{"compound": "tetragonal Ru2Al3 intermetallic", "space_group": "I4/mmm", "system": "bound S–vacancy pair, with the vacancy on the Ru site,, 4 Ru and 5 Al around S, with one Al hop giving V_Al + Al_Ru", "method": "r2SCAN+rVV10 on rescaled r2SCAN geometries", "remark": "not checked against measurements", "Eb of interstitial S to the vacancy (no ZPE, Eb > 0 for attraction) [eV]": 3.42, "energy released when the vacancy captures an interstitial S atom (positive if exothermic, with r²SCAN zero-point correction) [eV]": 3.43}